1. orthorhombic La2Pd2Sn (Immm): r2SCAN meta-GGA modulus of rigidity (G) 26.7 GPa, Young modulus 72.2 GPa, Poisson's coefficient ν 0.35, calculated density 8.28 g/cm3, bulk modulus B 81.0 GPa, AU 0.45
2. tetragonal La5Ni2As (I4/mcm): r2SCAN meta-GGA modulus of rigidity (G) 10.3 GPa, Young modulus 29.0 GPa, Poisson's coefficient ν 0.41, calculated density 6.94 g/cm3, bulk modulus B 50.8 GPa, AU 1.8
3. wolframite-type scandium orthoniobate (P2/c): r2SCAN meta-GGA modulus of rigidity (G) 69.0 GPa, Young modulus 184 GPa, Poisson's coefficient ν 0.33, calculated density 4.80 g/cm3, bulk modulus B 177 GPa, AU 0.82
4. tetragonal Sc4MnRh5 (P4/mmm): r2SCAN meta-GGA modulus of rigidity (G) 69.2 GPa, Young modulus 181 GPa, Poisson's coefficient ν 0.30, calculated density 7.76 g/cm3, bulk modulus B 154 GPa, AU 0.04